Computed values

AlN [P63mc], wurtzite structure, in biaxial tension in (0001), equal strains in the plane, free along its normal / r2SCAN / strain energy at 7.5% biaxial strain: 145.3 meV per atom / strain energy at 7.8% biaxial strain: 153.5 meV per atom / strain energy at 8% biaxial strain: 119.8 meV per atom